Relaxed structures from a DFT study of these cases:
- an O vacancy with added 2 H near the interface of orthorhombic Hf0.5Zr0.5O2(100) on amorphous SiO2
- an O vacancy near the interface of orthorhombic Hf0.5Zr0.5O2(100) on amorphous SiO2

They can include metastable forms and reference structures, such as a clean host or a free molecule. Learned potentials proposed many of the starting structures, and made any amorphous part.

A periodic cell (H2Hf25O173Si37Zr25, charge +2), relaxed in r2SCAN:
262
Lattice="11.3069 0 0 0.0483 11.343 0 0 0 25.8547" pbc="T T T"
O 9.678 8 0.016
O 11.191 10.275 0.031
O 6.732 1.073 0.143
O 2.869 6.016 0.133
O 4.936 7.653 0.209
O 9.31 1.888 0.277
O 0.342 6.789 0.302
O 7.259 8.843 0.258
O 4.871 4.118 0.39
O 2.451 10.936 0.37
Zr 2.422 1.849 0.941
Zr 9.111 4.126 0.939
Hf 1.091 4.984 0.936
Hf 3.559 9.316 1.058
Zr 11.296 8.611 1.188
Hf 5.91 2.783 1.347
Zr 4.639 5.846 1.277
Zr 6.837 10.702 1.262
Hf 10.468 0.615 1.427
Hf 8.226 7.405 1.405
O 8.801 10.744 1.737
O 4.254 1.595 1.764
O 10.92 3.697 1.817
O 6.587 6.205 1.856
O 1.867 8.451 1.873
O 0.942 1.095 2.45
O 7.688 3.326 2.42
O 2.031 3.415 2.432
O 5.322 10.09 2.392
O 3.202 5.59 2.646
O 8.894 5.614 2.582
O 9.914 7.932 2.561
O 6.49 1.027 2.736
O 4.167 7.92 2.652
O 11.043 10.241 2.684
O 0.702 6.134 2.925
O 5.288 4.03 2.998
O 7.488 8.682 2.971
O 3.016 10.725 3.02
O 9.792 1.627 3.103
Zr 4.602 0.515 3.608
Zr 0.266 2.859 3.605
Zr 7.058 5.121 3.64
Zr 2.426 7.334 3.606
Zr 9.273 9.705 3.714
Hf 7.954 1.822 4.008
Hf 3.432 4.084 4.006
Hf 10.308 6.308 4.005
Hf 5.652 8.597 3.951
Hf 1.264 10.891 3.972
O 3.495 1.992 4.449
O 10.337 4.247 4.512
O 5.823 6.537 4.469
O 1.251 8.8 4.498
O 8.1 11.112 4.524
O 0.514 1.288 5.027
O 5.073 10.345 5.024
O 7.303 3.563 5.06
O 2.76 5.82 5.119
O 9.578 8.1 5.058
O 1.682 3.563 5.232
O 8.471 5.84 5.218
O 6.185 1.305 5.332
O 3.945 8.091 5.264
O 10.719 10.39 5.272
O 4.692 4.258 5.714
O 0.189 6.527 5.717
O 6.968 8.82 5.676
O 2.481 11.088 5.717
O 9.173 2.024 5.759
Zr 2.315 1.807 6.276
Zr 9.118 4.092 6.284
Zr 4.583 6.351 6.269
Zr 0.083 8.636 6.259
Zr 6.864 10.898 6.277
Hf 10.375 0.64 6.596
Hf 1.371 5.141 6.647
Hf 8.134 7.439 6.578
Hf 3.661 9.687 6.602
Hf 5.871 2.887 6.651
O 6.439 6.246 7.113
O 1.932 8.572 7.142
O 4.148 1.753 7.186
O 10.958 3.981 7.169
O 8.69 10.844 7.179
O 0.829 1.138 7.6
O 9.896 7.972 7.65
O 7.635 3.447 7.73
O 3.154 5.661 7.698
O 5.411 10.245 7.654
O 8.794 5.702 7.842
O 11.052 10.223 7.833
O 2 3.399 7.946
O 4.288 7.992 7.875
O 6.545 1.168 7.985
O 0.76 6.285 8.347
O 7.525 8.578 8.34
O 9.774 1.759 8.435
O 5.252 3.971 8.43
O 3.074 10.829 8.385
Zr 4.756 0.649 8.95
Zr 0.176 2.894 8.944
Zr 6.959 5.239 8.894
Zr 2.511 7.447 8.868
Zr 9.229 9.759 8.884
Hf 1.223 10.838 9.131
Hf 10.214 6.449 9.17
Hf 7.942 1.947 9.346
Hf 3.433 4.056 9.322
Hf 5.715 8.727 9.279
O 5.7 6.622 9.694
O 1.245 8.794 9.693
O 10.321 4.384 9.829
O 3.545 1.986 9.991
O 8.307 11.301 9.999
O 0.654 1.216 10.117
O 2.735 5.836 10.264
O 9.62 8.183 10.253
O 5.186 10.48 10.25
O 7.302 3.729 10.431
O 8.415 6.01 10.41
O 10.732 10.403 10.378
O 6.202 1.478 10.644
O 1.6 3.558 10.638
O 3.894 8.218 10.578
O 11.321 6.577 11.018
O 7.028 8.972 10.963
O 4.65 4.303 11.074
O 9.18 2.242 11.157
O 2.327 10.863 11.183
Zr 4.494 6.415 11.43
Zr 2.2 1.562 11.493
Zr 9.052 4.317 11.495
Zr 0.142 8.693 11.455
Hf 9.994 0.44 11.67
Zr 6.754 10.985 11.687
Hf 1.241 5.282 11.8
Hf 8.255 7.595 11.842
Hf 5.944 3.073 12.073
O 6.407 6.413 12.175
Hf 3.368 9.477 12.326
O 1.816 8.22 12.386
O 10.875 4.038 12.52
O 0.293 1.518 12.633
O 8.477 11.142 12.618
O 3.01 5.837 12.839
O 9.908 8.213 12.907
O 8.793 5.848 13.028
O 10.992 10.371 12.967
O 3.475 1.22 13.068
O 5.102 10.481 13.088
O 6.107 1.324 13.16
O 7.465 3.838 13.241
O 4.619 7.771 13.211
O 1.902 3.38 13.284
Si 0.294 2.919 13.394
O 7.297 8.341 13.548
O 4.623 3.555 13.646
Si 6.121 7.286 13.581
Si 4.794 0.597 13.795
O 0.776 5.885 13.779
Si 10.344 9.32 14.03
Si 7.801 5.187 14.146
Si 2.231 6.301 14.214
O 2.716 9.916 14.209
Si 3.203 3.461 14.299
O 6.483 6.065 14.637
O 11.132 2.763 14.892
O 0.302 8.769 14.871
O 9.197 9.628 15.136
O 2.897 4.965 15.152
O 2.531 7.491 15.234
Si 1.874 9.007 15.216
O 4.779 0.776 15.435
O 2.859 2.469 15.535
O 8.645 4.984 15.525
H 3.486 5.149 15.898
O 0.357 0.292 15.965
Si 11.097 1.769 16.143
Si 4.106 1.897 16.407
O 9.515 1.639 16.49
O 9.44 7.367 16.512
O 5.011 3.269 16.62
Si 9.177 8.977 16.628
Si 9.362 5.784 16.735
O 1.78 9.593 16.749
O 10.818 5.043 16.966
Si 0.515 10.51 17.174
O 7.482 3.059 17.341
O 0.498 2.608 17.354
O 7.756 9.209 17.418
O 10.42 9.7 17.401
Si 8.657 2.093 17.735
Si 6.034 3.611 17.829
O 3.685 1.43 17.9
Si 11.126 3.885 18.018
O 6.155 5.178 18.206
O 8.716 5.44 18.182
O 0.677 0.082 18.499
H 9.692 3.131 18.476
O 8.298 0.907 18.697
Si 7.078 8.905 18.887
O 5.61 2.712 19.091
Si 7.414 5.804 19.075
O 5.466 8.938 19.159
O 7.467 7.387 19.26
Si 4.285 1.814 19.384
O 0.427 4.267 19.411
O 1.165 6.807 19.653
O 0.725 9.364 19.903
O 7.711 9.988 19.909
Si 0.34 10.91 19.991
Si 8.493 0.007 20.051
O 4.745 0.48 20.131
O 10.079 11.037 20.25
O 3.328 2.625 20.412
Si 1.056 5.383 20.416
O 3.118 8.473 20.377
O 7.494 5.056 20.491
Si 1.544 8.145 20.51
Si 4.705 8.664 20.593
O 2.543 5.005 20.85
O 1.018 0.416 21.128
O 8.015 0.948 21.232
O 5.043 4.435 21.159
O 5.311 7.364 21.342
Si 3.557 3.904 21.426
Si 4.692 0.074 21.713
Si 6.538 4.604 21.732
O 0.123 5.487 21.719
O 4.999 9.839 21.665
O 0.971 7.939 22.012
O 7.099 3.203 22.262
O 3.278 0.395 22.356
Si 7.226 1.618 22.447
Si 1.711 0.645 22.564
O 5.791 0.898 22.557
Si 0.409 6.646 22.838
O 6.484 5.71 22.907
Si 5.49 6.998 22.92
O 3.383 3.699 23.022
O 1.421 2.14 23.112
O 4.074 6.711 23.62
O 10.366 6.806 23.689
O 1.234 10.923 23.67
O 8.111 1.397 23.779
O 1.609 6.266 23.823
O 6.198 8.207 23.75
Si 2.512 2.862 24.123
Si 2.822 6.974 24.655
O 3.314 1.741 24.943
O 2.655 8.501 25.153
Si 7.934 1.909 25.281
Si 10.178 6.458 25.279
Si 5.884 8.681 25.25
Si 1.142 11.105 25.26
O 1.866 3.597 25.466
O 10.68 4.81 25.51
O 7.44 3.412 25.627
O 5.211 10.109 25.617
O 0.594 1.234 25.77
O 8.632 5.908 25.82

A periodic cell (H2Hf25O173Si37Zr25), relaxed in r2SCAN:
262
Lattice="11.3069 0 0 0.0483 11.343 0 0 0 25.8547" pbc="T T T"
O 9.686 8.012 0.02
O 11.191 10.287 0.033
O 6.733 1.08 0.139
O 2.876 6.018 0.167
O 4.948 7.654 0.224
O 7.266 8.845 0.249
O 9.307 1.888 0.257
O 0.343 6.796 0.324
O 4.877 4.124 0.395
O 2.454 10.932 0.359
Zr 2.429 1.86 0.938
Zr 9.114 4.135 0.936
Hf 1.093 4.984 0.936
Hf 3.562 9.307 1.046
Zr 11.298 8.625 1.195
Zr 4.65 5.845 1.296
Zr 6.838 10.706 1.256
Hf 10.466 0.629 1.429
Hf 5.917 2.787 1.35
Hf 8.234 7.413 1.406
O 8.801 10.751 1.73
O 4.258 1.603 1.763
O 10.919 3.692 1.812
O 6.601 6.205 1.851
O 1.869 8.458 1.871
O 7.695 3.333 2.419
O 2.033 3.429 2.427
O 5.325 10.098 2.389
O 0.944 1.104 2.453
O 8.904 5.621 2.578
O 9.919 7.94 2.566
O 6.49 1.036 2.732
O 3.219 5.6 2.67
O 4.166 7.932 2.652
O 11.04 10.255 2.684
O 0.709 6.132 2.931
O 5.295 4.038 2.996
O 7.49 8.688 2.963
O 3.016 10.737 3.023
O 9.79 1.633 3.101
Zr 4.603 0.522 3.611
Zr 0.27 2.868 3.61
Zr 7.067 5.129 3.648
Zr 2.43 7.344 3.618
Zr 9.275 9.713 3.724
Hf 7.953 1.828 4.014
Hf 3.436 4.093 4.021
Hf 10.315 6.314 4.013
Hf 5.653 8.606 3.956
Hf 1.263 10.901 3.979
O 3.496 2 4.447
O 10.337 4.251 4.507
O 5.827 6.545 4.46
O 1.245 8.809 4.49
O 8.094 11.116 4.518
O 0.512 1.3 5.031
O 5.07 10.354 5.025
O 7.301 3.571 5.057
O 2.758 5.83 5.127
O 9.576 8.108 5.058
O 1.685 3.571 5.23
O 8.477 5.844 5.216
O 6.185 1.312 5.33
O 3.948 8.099 5.258
O 10.72 10.4 5.272
O 4.692 4.266 5.712
O 0.19 6.535 5.717
O 6.966 8.825 5.67
O 2.477 11.096 5.716
O 9.171 2.028 5.755
Zr 2.313 1.818 6.289
Zr 9.116 4.097 6.299
Zr 4.581 6.364 6.284
Zr 0.082 8.648 6.273
Zr 6.859 10.906 6.289
Hf 10.373 0.65 6.613
Hf 8.13 7.443 6.589
Hf 3.657 9.696 6.613
Hf 5.867 2.894 6.664
Hf 1.373 5.151 6.662
O 6.439 6.243 7.103
O 1.936 8.569 7.124
O 4.144 1.753 7.182
O 10.958 3.987 7.164
O 8.688 10.849 7.166
O 0.834 1.147 7.61
O 9.899 7.972 7.644
O 7.633 3.449 7.724
O 3.157 5.672 7.698
O 5.409 10.253 7.66
O 8.79 5.706 7.844
O 11.046 10.236 7.832
O 2 3.411 7.945
O 4.288 7.998 7.865
O 6.535 1.177 7.981
O 0.76 6.283 8.345
O 7.519 8.581 8.324
O 9.772 1.769 8.426
O 5.246 3.967 8.424
O 3.067 10.832 8.378
Zr 6.951 5.241 8.918
Zr 2.513 7.452 8.887
Zr 9.223 9.761 8.891
Zr 4.75 0.662 8.971
Zr 0.183 2.905 8.961
Hf 10.216 6.448 9.184
Hf 1.222 10.852 9.155
Hf 5.709 8.728 9.291
Hf 7.938 1.95 9.357
Hf 3.432 4.06 9.356
O 5.704 6.632 9.683
O 1.215 8.793 9.65
O 10.32 4.381 9.828
O 3.524 1.986 9.993
O 8.276 11.296 9.962
O 0.621 1.235 10.136
O 9.612 8.181 10.238
O 2.733 5.844 10.261
O 5.16 10.485 10.261
O 7.309 3.728 10.424
O 8.419 6.004 10.407
O 10.714 10.408 10.372
O 6.191 1.484 10.639
O 1.606 3.565 10.644
O 3.899 8.228 10.551
O 7.029 8.972 10.944
O 11.317 6.575 11.022
O 4.672 4.318 11.055
O 2.262 10.863 11.133
O 9.172 2.23 11.151
Zr 2.177 1.584 11.536
Zr 9.053 4.308 11.508
Zr 4.47 6.427 11.457
Zr 0.146 8.696 11.456
Hf 10.021 0.446 11.685
Zr 6.758 10.986 11.686
Hf 8.249 7.587 11.844
Hf 1.232 5.289 11.86
Hf 5.928 3.075 12.123
O 6.402 6.398 12.164
O 1.843 8.254 12.296
Hf 3.367 9.534 12.308
O 10.869 4.015 12.541
O 8.485 11.136 12.595
O 0.271 1.511 12.658
O 3.008 5.842 12.83
O 9.9 8.22 12.892
O 3.484 1.021 12.974
O 8.802 5.842 13.007
O 10.998 10.361 12.959
O 6.101 1.294 13.15
O 5.18 10.411 13.092
O 4.633 7.762 13.2
O 1.89 3.304 13.299
O 7.479 3.837 13.252
Si 0.273 2.902 13.462
O 7.304 8.321 13.534
O 4.546 3.451 13.578
Si 6.127 7.261 13.583
Si 4.806 0.525 13.786
O 0.804 5.891 13.781
Si 10.346 9.315 14.03
Si 7.852 5.182 14.172
O 2.71 9.898 14.168
Si 2.285 6.17 14.319
Si 3.178 3.542 14.387
O 6.524 6.051 14.633
O 0.312 8.749 14.835
O 11.01 2.735 14.922
O 9.212 9.637 15.137
O 2.915 4.931 15.162
O 2.543 7.482 15.203
Si 1.884 8.971 15.185
O 4.758 0.676 15.411
O 2.873 2.393 15.494
O 8.747 5.001 15.504
O 0.415 0.395 16.023
Si 11.088 1.858 16.288
Si 4.118 1.842 16.366
O 5.093 3.148 16.516
O 9.459 7.388 16.507
Si 9.222 8.992 16.641
Si 9.523 5.785 16.712
O 1.805 9.606 16.694
O 9.59 1.575 16.784
O 11.043 5.245 16.804
Si 0.574 10.555 17.153
O 7.528 2.969 17.331
O 0.57 2.769 17.351
O 7.807 9.226 17.443
O 10.481 9.728 17.38
H 2.122 4.771 17.486
Si 6.09 3.554 17.723
Si 0.744 4.341 17.707
O 3.691 1.41 17.874
Si 8.637 2.022 18.001
O 6.244 5.134 18.054
O 8.85 5.405 18.136
O 0.831 0.02 18.527
O 7.921 0.707 18.63
Si 7.49 5.73 18.942
Si 7.126 8.855 18.894
H 9.396 2.724 19.045
O 5.567 2.781 19.046
O 7.441 7.309 19.166
O 5.512 8.982 19.181
Si 4.278 1.854 19.339
O 0.408 4.476 19.294
O 1.248 6.94 19.708
O 7.833 9.807 20
Si 0.288 10.984 19.983
Si 8.439 11.299 19.986
O 10.03 11.258 20.04
O 4.747 0.54 20.13
O 0.566 9.416 20.12
O 3.304 2.651 20.377
O 7.495 5.022 20.389
Si 1.057 5.467 20.371
O 3.104 8.719 20.389
Si 1.561 8.264 20.589
Si 4.712 8.765 20.597
O 2.525 5.044 20.876
O 5.032 4.448 21.14
O 0.909 0.502 21.155
O 7.922 0.826 21.244
O 5.21 7.42 21.35
Si 3.54 3.925 21.392
Si 6.552 4.608 21.636
Si 4.675 0.142 21.705
O 0.127 5.57 21.69
O 5.072 9.92 21.679
O 1.114 7.963 22.123
O 7.13 3.215 22.188
O 3.226 0.391 22.311
Si 7.196 1.629 22.41
Si 1.669 0.675 22.552
O 5.714 1.013 22.583
O 6.511 5.736 22.806
Si 0.459 6.657 22.85
Si 5.481 6.99 22.891
O 3.39 3.688 22.998
O 1.407 2.158 23.144
O 4.101 6.656 23.654
O 10.412 6.834 23.702
O 6.19 8.187 23.747
O 1.217 10.943 23.669
O 8.082 1.426 23.756
O 1.619 6.204 23.865
Si 2.527 2.873 24.114
Si 2.838 6.942 24.663
O 3.324 1.751 24.945
O 2.673 8.477 25.145
Si 5.888 8.673 25.243
Si 7.927 1.919 25.262
Si 10.194 6.47 25.28
Si 1.141 11.118 25.257
O 1.885 3.605 25.47
O 10.688 4.817 25.511
O 7.44 3.422 25.629
O 5.215 10.103 25.609
O 0.599 1.245 25.779
O 8.644 5.92 25.814

A periodic cell (H2Hf25O173Si37Zr25, charge +1, net moment 1 μB), relaxed in r2SCAN:
262
Lattice="11.3069 0 0 0.0483 11.343 0 0 0 25.8547" pbc="T T T"
O 9.688 7.991 0.001
O 11.186 10.28 0.033
O 6.728 1.072 0.155
O 2.878 6.011 0.154
O 4.949 7.654 0.228
O 9.305 1.877 0.27
O 0.351 6.784 0.306
O 7.269 8.842 0.261
O 4.877 4.116 0.401
O 2.449 10.922 0.357
Zr 2.426 1.846 0.945
Zr 9.116 4.119 0.937
Hf 1.097 4.978 0.945
Hf 3.557 9.296 1.041
Zr 11.295 8.609 1.183
Zr 4.645 5.841 1.291
Zr 6.833 10.699 1.267
Hf 10.465 0.614 1.433
Hf 5.913 2.777 1.354
Hf 8.235 7.396 1.396
O 8.798 10.739 1.742
O 4.255 1.592 1.776
O 10.92 3.684 1.821
O 6.598 6.194 1.854
O 1.865 8.445 1.87
O 7.69 3.32 2.425
O 2.031 3.409 2.444
O 5.322 10.084 2.399
O 0.939 1.089 2.46
O 8.901 5.606 2.579
O 9.916 7.926 2.556
O 6.487 1.022 2.744
O 3.206 5.584 2.66
O 4.164 7.916 2.654
O 11.04 10.236 2.686
O 0.703 6.125 2.931
O 5.289 4.027 3.006
O 7.489 8.668 2.972
O 3.011 10.725 3.028
O 9.787 1.62 3.109
Zr 4.597 0.508 3.615
Zr 0.265 2.853 3.613
Zr 7.061 5.115 3.644
Zr 2.425 7.33 3.611
Zr 9.269 9.698 3.716
Hf 7.95 1.815 4.016
Hf 3.43 4.078 4.018
Hf 10.308 6.301 4.009
Hf 5.65 8.591 3.955
Hf 1.258 10.886 3.978
O 3.494 1.986 4.46
O 10.333 4.24 4.516
O 5.819 6.53 4.468
O 1.244 8.793 4.499
O 8.094 11.102 4.528
O 0.508 1.283 5.036
O 5.067 10.338 5.031
O 7.297 3.557 5.064
O 2.754 5.815 5.127
O 9.574 8.092 5.057
O 1.68 3.557 5.24
O 8.468 5.832 5.219
O 6.182 1.298 5.34
O 3.941 8.085 5.264
O 10.714 10.383 5.276
O 4.686 4.252 5.723
O 0.183 6.519 5.723
O 6.963 8.812 5.678
O 2.473 11.08 5.724
O 9.168 2.016 5.764
Zr 2.308 1.8 6.288
Zr 9.11 4.084 6.293
Zr 4.576 6.346 6.278
Zr 0.077 8.63 6.267
Zr 6.856 10.89 6.287
Hf 10.368 0.632 6.607
Hf 8.127 7.429 6.584
Hf 3.654 9.679 6.611
Hf 5.862 2.879 6.663
Hf 1.366 5.134 6.659
O 6.432 6.235 7.114
O 1.927 8.558 7.142
O 4.139 1.742 7.193
O 10.951 3.973 7.173
O 8.683 10.835 7.18
O 0.824 1.13 7.612
O 9.89 7.962 7.65
O 7.626 3.439 7.734
O 3.148 5.654 7.708
O 5.404 10.237 7.664
O 8.787 5.692 7.844
O 11.043 10.216 7.838
O 4.281 7.982 7.874
O 6.531 1.161 7.994
O 1.99 3.393 7.955
O 7.516 8.565 8.338
O 9.763 1.754 8.434
O 5.24 3.957 8.437
O 0.754 6.274 8.353
O 3.063 10.818 8.389
Zr 6.948 5.231 8.907
Zr 2.505 7.436 8.88
Zr 9.219 9.749 8.892
Zr 4.742 0.645 8.967
Zr 0.165 2.887 8.955
Hf 1.214 10.831 9.148
Hf 10.207 6.438 9.178
Hf 3.425 4.044 9.344
Hf 5.706 8.717 9.288
Hf 7.931 1.939 9.358
O 5.688 6.612 9.697
O 1.227 8.78 9.685
O 10.313 4.373 9.833
O 3.521 1.974 9.997
O 8.29 11.292 9.99
O 0.622 1.21 10.131
O 2.72 5.826 10.282
O 9.614 8.17 10.252
O 5.162 10.47 10.263
O 7.291 3.721 10.437
O 8.405 6 10.406
O 10.717 10.389 10.379
O 3.89 8.206 10.567
O 6.19 1.47 10.656
O 1.591 3.546 10.655
O 11.306 6.559 11.026
O 7.022 8.968 10.953
O 4.649 4.298 11.075
O 9.168 2.231 11.156
O 2.291 10.851 11.169
Zr 4.477 6.404 11.448
Zr 2.168 1.564 11.519
Zr 9.04 4.309 11.505
Zr 0.136 8.68 11.466
Hf 9.993 0.433 11.675
Zr 6.743 10.977 11.698
Hf 1.22 5.267 11.83
Hf 8.244 7.585 11.846
Hf 5.934 3.07 12.107
O 6.395 6.399 12.171
O 1.83 8.196 12.35
Hf 3.362 9.484 12.307
O 10.857 4.022 12.539
O 8.468 11.136 12.613
O 0.265 1.509 12.652
O 3.013 5.788 12.879
O 9.89 8.218 12.907
O 3.462 1.163 13.035
O 8.79 5.843 13.011
O 10.989 10.36 12.955
O 5.109 10.455 13.087
O 6.081 1.313 13.173
O 4.613 7.75 13.21
O 1.857 3.347 13.32
O 7.47 3.835 13.251
Si 0.241 2.896 13.449
O 7.282 8.333 13.536
O 4.573 3.543 13.624
Si 6.118 7.264 13.588
Si 4.771 0.566 13.799
O 0.759 5.919 13.767
Si 10.329 9.327 14.034
Si 7.834 5.181 14.169
Si 2.221 6.296 14.233
O 2.699 9.913 14.169
Si 3.173 3.495 14.328
O 6.509 6.053 14.637
O 0.298 8.77 14.85
O 10.985 2.74 14.913
O 9.197 9.66 15.138
O 2.864 4.973 15.181
O 2.516 7.507 15.225
Si 1.863 9.02 15.2
O 4.716 0.723 15.428
O 2.852 2.479 15.541
O 8.722 5.003 15.508
O 0.392 0.392 16.007
H 2.529 4.862 16.119
Si 11.041 1.841 16.263
Si 4.103 1.882 16.401
O 9.425 7.409 16.497
O 5.063 3.199 16.558
Si 9.198 9.016 16.643
Si 9.482 5.811 16.704
O 1.794 9.634 16.712
O 9.548 1.56 16.759
O 11.02 5.28 16.776
Si 0.549 10.573 17.165
O 0.512 2.764 17.34
O 7.512 2.967 17.34
O 7.789 9.249 17.445
O 10.464 9.738 17.386
Si 0.717 4.339 17.62
Si 6.089 3.563 17.761
O 3.656 1.453 17.899
Si 8.625 2.016 18
O 6.248 5.14 18.094
O 8.854 5.412 18.14
O 0.796 0.071 18.517
O 7.929 0.706 18.649
Si 7.131 8.872 18.906
H 9.412 2.727 19.015
Si 7.503 5.744 18.967
O 5.569 2.77 19.068
O 0.635 4.526 19.216
O 7.452 7.324 19.162
O 5.524 9.006 19.204
Si 4.262 1.868 19.371
O 1.356 6.999 19.694
O 7.861 9.805 20.01
Si 0.299 11.018 19.991
Si 8.45 11.303 20.009
O 4.71 0.537 20.139
O 0.601 9.453 20.096
O 10.04 11.278 20.078
O 3.308 2.682 20.41
O 7.535 5.042 20.413
Si 1.187 5.528 20.35
O 3.137 8.798 20.462
Si 1.597 8.32 20.608
Si 4.748 8.804 20.637
O 2.634 5.111 20.899
O 0.943 0.531 21.15
O 5.098 4.41 21.183
O 7.912 0.826 21.257
Si 3.59 3.943 21.433
O 5.234 7.441 21.364
O 0.189 5.588 21.621
Si 4.688 0.166 21.725
Si 6.613 4.617 21.673
O 5.149 9.957 21.708
O 1.09 7.99 22.116
O 7.227 3.239 22.223
O 3.239 0.372 22.345
Si 7.215 1.649 22.426
Si 1.683 0.682 22.563
O 5.703 1.097 22.568
O 6.546 5.757 22.826
Si 0.468 6.655 22.823
Si 5.503 7.001 22.904
O 3.406 3.708 23.031
O 1.429 2.166 23.154
O 4.121 6.656 23.656
O 10.416 6.782 23.678
O 1.204 10.949 23.666
O 8.08 1.394 23.775
O 1.635 6.21 23.832
O 6.204 8.2 23.758
Si 2.542 2.876 24.134
Si 2.845 6.938 24.652
O 3.335 1.748 24.96
O 2.677 8.471 25.14
Si 7.925 1.904 25.275
Si 10.199 6.448 25.266
Si 5.892 8.675 25.253
Si 1.134 11.112 25.256
O 1.89 3.597 25.489
O 10.694 4.799 25.518
O 7.439 3.409 25.634
O 5.217 10.104 25.621
O 0.596 1.238 25.786
O 8.648 5.901 25.811
